DFT results

At the r²SCAN level, Zr2Pt2Cu2InAl (P-4m2) shows a n(In 5s) per atom summed over filled states of 1.2, a band center ε_5s − EF of occupied In states of -6.63 eV, a n(In 5p) per atom summed over filled states of 2.6, a band center ε_5p − EF of occupied In states of -3.31 eV, a n(Al 3p) per atom summed over filled states of 2.6 and a band center ε_3p − EF of occupied Al states of -3.44 eV. At the r²SCAN level, triclinic Sr2MnN3 (P-1, triclinic) shows a single-crystal elastic constant C44 of 64.6 GPa, a single-crystal elastic constant C55 of 44.1 GPa, a single-crystal elastic constant C66 of 33.3 GPa, a single-crystal elastic constant C14 of 2.0 GPa, a single-crystal elastic constant C15 of 0.2 GPa and a single-crystal elastic constant C16 of -3.6 GPa. According to r²SCAN+rVV10, monoclinic Ba2AgGaN (P21/m, monoclinic) has a ρλ figure of merit along the worst transport axis of 75.9 ×10⁻¹⁶ Ω m². According to r²SCAN, tetragonal Ca2PdZn7 (P-4m2, tetragonal) has a hyperbolic window width of 0.00 eV and an absorptive part ε2 of the interband dielectric function averaged from 800 to 2500 nm of 46. At the r²SCAN level, MnPt9Ga2 (P4/mmm) shows a density of states at the Fermi energy of 0.79 per eV per atom. At the r²SCAN level, DyTaO4 (P2/c) shows a K/μ of 2.10, a longitudinal speed of sound of 5.41 km/s, a transverse sound velocity of 2.92 km/s, an average sound velocity of 3.26 km/s, a characteristic Debye temperature Θ of 421 K and a minimal lattice thermal conductivity (k_min) of 1.2 W m-1 K-1. According to r²SCAN, tetragonal Co3IrAl4 (P4/mmm, tetragonal) has a magnetization of 0.036 T and a spin polarization ratio at the Fermi level of 16 %. According to r²SCAN, tetragonal ordered LiAg2In0.5Ga0.5 (P4/mmm, tetragonal) has an unscreened intraband plasma energy of 8.01 eV, a minimum unscreened plasma energy over polarizations of 7.82 eV, an energy of the lowest-lying plasmon of 8.41 eV, a −ε1/ε2 at 633 nm of 5.4, a solar-weighted absorptance of an optically thick sample of 18 % and a visible light transmittance of a 10 nm film of 62 %. At the r²SCAN+rVV10 level, Na4ZnP2 (R-3m) shows a minimum zinc–phosphorus bond distance d_min of 2.19 Å and a minimum sodium–phosphorus bond distance d_min of 2.88 Å. According to r²SCAN, monoclinic Rh3Pd2Pt4 (C2/m, monoclinic) has a cell volume per atom of 14.8 A^3/atom. At the r²SCAN level, trigonal ordered Mg3.5Zn0.5Pd (P3m1, trigonal) shows a K0 of 55 GPa. At the r²SCAN level, CaAg4In (F-43m) shows a calcium 3d density of states at the Fermi energy per eV per calcium atom of 0.31, a silver 4d density of states at the Fermi energy per eV per silver atom of 0.042, an indium 5s density of states at the Fermi energy per eV per indium atom of 0.066 and an indium 5p density of states at the Fermi energy per eV per indium atom of 0.99. At the r²SCAN level, Sc2SnN (R-3m) shows a DOS(EF) (with SOC) of 0.27 per eV per atom. According to r²SCAN, cubic ZrCo4Ga (F-43m, cubic) has a Co–Co nearest-neighbor distance of 2.40 Å, a minimum cobalt–gallium bond distance d_min of 2.82 Å and a minimum zirconium–cobalt bond distance d_min of 2.82 Å. At the r²SCAN+rVV10 level, orthorhombic MoO2Cl2·H2O (Pmn21, orthorhombic) shows a magnitude of the H quadrupole coupling constant of 0.276 MHz, a highest nuclear quadrupole resonance frequency of hydrogen of 0.216 MHz, a principal component of the electric field gradient at the chlorine site of 14.3 ×10²¹ V/m², a η of the EFG at Cl of 0.16, a magnitude of the Cl quadrupole coupling constant of 28.3 MHz and a highest nuclear quadrupole resonance frequency of chlorine of 14.2 MHz. At the r²SCAN level, Fe2Ni6Rh (C2/m) shows a magnetization M of 1.25 μ_B/atom. At the r²SCAN+rVV10 level, monoclinic AgGeTe4 (P21/m, monoclinic) shows a cell volume per atom of 29.8 A^3/atom. According to r²SCAN, tetragonal LaNiRhSi2 (P4/nmm, tetragonal) has a cell volume per atom of 16.7 A^3/atom. At the r²SCAN+rVV10 level, monoclinic SrCoSb2 (P21/m, monoclinic) shows a principal component of the electric field gradient at the strontium site of -1.37 ×10²¹ V/m², a η of the EFG at Sr of 0.28, a magnitude of the Sr quadrupole coupling constant of 10.1 MHz, a highest nuclear quadrupole resonance frequency of strontium of 1.67 MHz, a principal component of the electric field gradient at the cobalt site of 1.82 ×10²¹ V/m² and a η of the EFG at Co of 0.41. According to r²SCAN+rVV10, triclinic C5H4CdN10 (P-1, triclinic) has a minimum carbon–hydrogen bond distance d_min of 1.08 Å, a N–N nearest-neighbor distance of 1.14 Å, a minimum carbon–nitrogen bond distance d_min of 1.33 Å and a minimum cadmium–nitrogen bond distance d_min of 2.29 Å. According to r²SCAN, KOsF6 (R-3) has an average QTAIM atomic volume of K of 19.3 Å3, an average QTAIM atomic volume of Os of 10.3 Å3 and an average QTAIM atomic volume of F of 14.6 Å3. At the r²SCAN level, Na2CeBiS4 (P2/m) shows an enthalpy of formation of -1.49 eV atom⁻¹. At the r²SCAN+rVV10 level, triclinic KHg2Br4 (P1, triclinic) shows an E_hull of 46 meV per atom, a cohesive energy (E_coh) of 2.10 eV atom⁻¹, a crystallographic density Dx of 5.45 g/cm3 and a formation energy E_f calculated with spin–orbit coupling (SOC) of -0.903 eV atom⁻¹. At the r²SCAN level, orthorhombic YRuAl (Pbcm, orthorhombic) shows a density of states at the Fermi energy of 0.64 per eV per atom.